{"compound": "polar o-Hf0.5Zr0.5O2 with 6.25% of the cations replaced by Si", "system": "(111) epitaxial film, biaxial strain of 0%, alloy modelled by one Hf15Zr15Si2O64 SQS, spatially uniform switching via a tetragonal structure", "method": "r2SCAN+rVV10", "remark": "the tetragonal structure is distorted", "anion switching displacement relative to the cations (mean) [Å]": 0.472, "path-averaged effective charge of an anion [e]": -1.95}
{"compound": "TiN(111), with a full layer of O in the places of the next N, and H on one O in three, carrying the product of O-H* + MoCl5 → O-MoCl4* + HCl", "system": "reaction MoCl4* + H2 → MoHCl3* + HCl, 0.93 nm² cell, gas at 10 Pa", "method": "transition-state theory on rev-vdW-DF2//r2SCAN+rVV10", "remark": "not checked against measurements; a higher saddle may lie on the way; an unconfirmed saddle; from a constrained structure, not a true saddle; the precursor's own reaction is doubtful", "log10 of the fraction of impinging molecules that react at 250 °C": -11.9}
{"compound": "an isolated pair of neutral Li and Al atoms", "system": "lowest electronic state found, relative to the separate atoms", "method": "scalar-relativistic PBE0", "remark": "not checked against measurements", "pair potential V(r) at r = 0.05 Å [eV]": 8102.7, "pair potential V(r) at r = 0.07 Å [eV]": 5202.4, "pair potential V(r) at r = 0.1 Å [eV]": 3125.6, "pair potential V(r) at r = 0.125 Å [eV]": 2205.6, "pair potential V(r) at r = 0.15 Å [eV]": 1626.0, "pair potential V(r) at r = 0.2 Å [eV]": 972.0}
{"compound": "AlCl* on Al/Sc-terminated Al3Sc(111)", "system": "surface cell area 1.16 nm²", "method": "RPBE//rev-vdW-DF2", "remark": "not checked against measurements", "average adsorption energy per adsorbate at a coverage of 0.9 nm⁻² (negative if bound) [eV]": -1.80, "average adsorption energy per adsorbate at a coverage of 10.3 nm⁻² (negative if bound) [eV]": -1.41}
{"compound": "3C-SiC (space group F-43m) doped with 1.5×10²¹ cm⁻³ P occupying 3.12% of the Si sites", "system": "periodically repeated neutral dopants, lattice constants fixed at the undoped r2SCAN values, no SOC", "method": "HSE06 on r2SCAN geometries", "remark": "this method missed its lab check", "optical effective mass m*_opt from rigidly filling the undoped host's conduction band with as many electrons [m₀]": 0.362, "bare plasma energy for the same number of electrons in the rigid bands of the undoped host [eV]": 2.40}
{"compound": "the reaction SiIN(CH3)2* → SiN(CH3)2* + I* on Si-terminated Mo3Si(110)", "method": "harmonic transition-state theory on optB88-vdW//rev-vdW-DF2", "remark": "the same calculation in rev-vdW-DF2 missed its lab check on barriers", "log10(kf/s⁻¹) at 200 °C": 12.1, "log10(kf/s⁻¹) at 300 °C": 12.5, "log10(kf/s⁻¹) at 400 °C": 12.9, "log10 of the reverse rate constant in s⁻¹ at 300 °C, per site at unit coverages": 12.4}
{"compound": "wurtzite AlN with Ca on 8.33% of the cation sites and Si on 8.33% of the cation sites", "system": "(0001) film at 0% biaxial strain, one quasi-random Al40Ca4Si4N48 cell, uniform polarization reversal through the layered hexagonal structure", "method": "DFT (PBEsol)", "remark": "not checked against measurements", "barrier height for polarization switching [meV per formula unit]": 419.3, "energy of the polarization-reversed state with respect to the starting state, for a fixed dopant arrangement [meV per formula unit]": 1.9, "spontaneous polarisation along c, taken as half the switched charge [μC/cm2]": 131.7}
{"compound": "antiparallel bilayer of MgCl2 on H-MoTe2 in AbA CbA stacking", "system": "stacking listed bottom to top, anions in uppercase, layers strained to a common in-plane lattice constant", "method": "r2SCAN+rVV10", "remark": "not checked against measurements", "VBM at K relative to the vacuum level above [eV]": -4.932, "VBM weight on layer 1 from the bottom [%]": 100, "VBM weight on layer 2 from the bottom [%]": 0.00, "CBM at K vs. vacuum (top surface) [eV]": -3.811, "layer 1 contribution to the CBM (layers counted from the bottom) [%]": 100, "layer 2 contribution to the CBM (layers counted from the bottom) [%]": 0.00}
{"compound": "α-cristobalite SiO2(101) with 4.9 Q³ silanols/nm²", "system": "Mo atom (in ClH3MoO3; bonded to 3 O and Cl, and to 2 O of the surface) of the adsorbed product of the step O-MoCl2(OH)2* + H2O → O-MoCl(OH)3* + HCl (earlier: MoCl5 binds at O-H and loses Cl as HCl, then H2O replaces the grafted group's Cl with OH, releasing HCl (twice)), adsorbate coverage of 0.61 per nm²", "method": "r2SCAN+rVV10", "remark": "the product may have lower forms", "min. Mo-O bond distance [Å]": 1.81, "maximum Mo–O bond length [Å]": 1.94, "r(Mo-Cl) [Å]": 2.37, "closest Mo–O contact distance to the surface [Å]": 1.96, "d_max(Mo–O) to the surface [Å]": 2.47, "z − z(top heavy atom of the adsorbate-free surface) [Å]": 1.2}
{"compound": "a-HfO2 (6.7 OH/nm²)", "system": "tetrakis(dimethylamido)hafnium adsorbed on a full inhibitor layer of aniline (bound by aniline + OH* → C6H6N* + H2O; 4.2 per nm²), less one molecule per cell,, 1.19 nm² supercell", "method": "ωB97M-V//r2SCAN+rVV10", "remark": "not checked against measurements; one patch of a glass that a learned potential made", "energy change on adsorption of the intact molecule (negative if bound) [eV]": -1.10}
{"compound": "Ta", "space_group": "Im-3m, cubic", "system": "interstitial C (C_i) diffusion", "method": "DFT (r2SCAN)", "remark": "this method missed its lab check on diffusivities", "Em (3D diffusion, without ZPE) [eV]": 1.55, "migration energy for three-dimensional diffusion including zero-point energy [eV]": 1.51}
{"compound": "wurtzite AlN co-doped with Mg (8.33% of cation sites) and Hf (8.33% of cation sites)", "system": "(0001) film, equibiaxial strain -1%, one SQS realization, cell contents Al40Mg4Hf4N48", "method": "r2SCAN+rVV10", "remark": "not checked against measurements", "static relative permittivity εr normal to c at constant strain": 8.19, "ε33^S (static)": 10.46}
{"compound": "intermediate in the gas-phase ligand-exchange reaction HfF4 + TiCl4 → HfClF3 + TiCl3F", "system": "S = 0, new bonds formed and old bonds not yet broken", "method": "PBE0-D3(BJ)//ωB97X-D3(BJ)", "remark": "not checked against measurements", "relative enthalpy ΔH at 298 K (isolated reactants taken as zero) [kJ mol⁻¹]": -38.7}
{"compound": "Cu", "space_group": "Fm-3m, cubic", "system": "unsupported 0.62-nm-thick nanosheet with (111) faces, made, 3 layers of atoms, upper face decorated with ordered hydrogen adatoms at an areal density of 9 nm⁻²", "method": "RPBE on rescaled r2SCAN geometries", "electronic density of states D(EF) per atom of the conducting material [states/(eV atom)]": 0.284}
{"compound": "β-Si3N4(0001) with 6.0 NH2 and 6.0 NH per nm²", "system": "surface N atom (bonded to H and Si, and to Hf of the adsorbate; accepting an H bond from N; 0.1 Å above the adsorbate-free surface's top heavy atom) beside the adsorbed product of the step N-Hf(NMe2)3* + N2H4 → N-Hf(NMe2)2(NHNH2)* + HNMe2 (earlier: Hf(NMe2)4 binds at N-H and loses NMe2 as HNMe2), coverage 0.67 per nm²", "method": "r2SCAN on r2SCAN+rVV10 geometries", "remark": "the product may have lower forms", "net Bader charge of the nitrogen atom in the ground state [e]": -1.80, "N Bader charge (core-hole state, incl. hole charge) [e]": -1.48}
{"compound": "amorphous phase of WN", "system": "nonmagnetic calculation", "method": "RPBE on rescaled r2SCAN cells", "remark": "not checked against measurements; a learned potential made the glass", "mass density, ρ [g cm⁻³]": 13.61}
{"compound": "bare (100)-oriented germanium surface with asymmetric dimers in a primitive (2×2) pattern", "system": "surface Ge atom (bonded to 2 Ge, and to O of the adsorbate; 0.8 Å below the adsorbate-free surface's top heavy atom) beside reacted N2O (split into N2 (with no bond to the surface) and O (on Ge)), adsorbate coverage of 0.78 per nm²", "method": "r2SCAN ΔSCF on r2SCAN+rVV10 geometries", "remark": "a 3p hole stands in for the 3d one; other products may be lower; less sure, as electrons probably drifted into a level that the hole pulls down", "Ge 3d5/2 BE (vs. E_vac of the adsorbate-free surface, one-point calibration to experiment) [eV]": 34.46, "Ge 3d5/2 relative binding energy (substrate line set to zero) [eV]": 0.66, "Ge 3d5/2 XPS shift due to final-state effects, measured from the substrate's own peak [eV]": -0.03}
{"compound": "aqueous cleavage of the Sb-O bond of Sb(OH)2-OSb(OH)2 (a cluster model of the native oxide of a III-V compound of Sb) by water", "system": "associative reaction in pure water with 3 more waters included explicitly", "method": "PBE0-D3(BJ)/SMD//B3LYP-D4", "remark": "this method missed its lab check; no saddle was found, so a constrained structure stands in for it", "Gibbs free energy of the fourth transition state (Sb-O bond cleavage) relative to the separated reactants at 25 °C [kJ mol⁻¹]": 20.4}
{"compound": "RhSi", "space_group": "Pnma, orthorhombic", "system": "random distribution of rhodium vacancies, defect-to-lattice-site ratio 6.0:100, corresponding to 12% of the rhodium positions", "method": "r2SCAN on PBEsol geometries", "approximate percentage of the projected density of states at EF on Si atoms [%]": 13, "approximate percentage of the projected density of states at EF on Rh atoms [%]": 87}
{"compound": "bare Ir(111) surface", "system": "surface Ir atom (bonded to H and 9 Ir; level with the adsorbate-free surface's top heavy atom; one of 2 alike) beside reacted SiH3(NMe2) (split into C2H6NSi (on Ir) and 3 × H (on Ir)), adsorbate coverage of 0.98 per nm²", "method": "RPBE ΔSCF on r2SCAN+rVV10 geometries", "remark": "its lab check passed, but had no case like this; other products may be lower", "iridium 4f7/2 electron binding energy below the Fermi level after calibration against a single experimental peak [eV]": 60.36, "Ir 4f7/2 relative binding energy (substrate line set to zero) [eV]": -0.45}
{"compound": "a-GaZnO (Ga:Zn = 1:1)", "system": "O atom (neighbours Ga at 1.83 Å (which has 4 O), Zn at 1.88 Å (3 O), Zn at 2.02 Å (4 O); 2.81 Å from the defect) at an O vacancy (charge +1; the missing O was bonded to 2 Ga and 1 Zn; nearest metals Zn at 1.5 Å, Ga at 1.8 Å, Ga at 3.0 Å, Ga at 3.1 Å and Ga at 3.3 Å)", "method": "HSE06 on r2SCAN geometries", "remark": "not checked against measurements; a learned potential made the glass; this form is never the stable one in HSE06", "¹⁷O a_iso [MHz]": -88.0, "¹⁷O hyperfine coupling Axx (smallest-magnitude principal value) [MHz]": -70.0, "oxygen-17 principal hyperfine parameter A of intermediate magnitude [MHz]": -70.0, "¹⁷O hyperfine principal value (largest in magnitude) [MHz]": -124}
{"compound": "Si", "space_group": "Fd-3m, cubic", "system": "30° Shockley partial dislocation with an H interstitial, Burgers vector 1/6⟨112⟩, line along ⟨110⟩, glide plane (111), core structure: glide set, with its core atoms paired along the line, one defect per 15.4 Å of line", "method": "DFT (r2SCAN)", "dNN(H) at the dislocation core, q = +1 [Å]": 1.67, "net atomic charge of H at the dislocation core from Löwdin population analysis, charge state +1 [e]": -0.10, "core-centre distance of the minimum-energy site, charge +1 [Å]": 0.8, "excess Voronoi cell volume in the defect-free core at its preferred segregation site (charge state +1) [%]": 0.3}
{"compound": "In2O3 (amorphous)", "system": "O atom (bonded to 4 In; 3.32 Å from the defect) at interstitial H (charge +1; as a hydroxyl; nearest metals In at 2.6 Å, In at 2.7 Å, In at 2.8 Å, In at 2.9 Å and In at 3.1 Å)", "method": "DFT (r2SCAN)", "remark": "not checked against measurements; a learned potential made the glass; without the cell's charged background, about 0.2 eV higher per unit of positive charge; with the core hole its sign may differ", "O 1s binding energy shift in the initial-state approximation, relative to the O mean in the pristine film [eV]": 0.36, "O 1s BE shift (initial state only, same atom, defective minus pristine) [eV]": 0.17}
{"compound": "GaAs", "system": "Si_Ga center, most stable geometry for each charge state", "method": "DFT (r2SCAN)", "trace of the relaxation volume tensor for q = +1, EF at the VBM [Å³]": -1.8, "relaxation volume ΔV_rel of the +1 charge state, Fermi energy at the conduction band edge [Å³]": 16.0, "slope of defect formation energy vs. (001) biaxial tensile strain, charge state +1, Fermi level at VBM [meV/%]": 9, "formation energy change per unit tensile strain under [110] uniaxial stress, q = +1, EF at the valence band maximum [meV/%]": 4}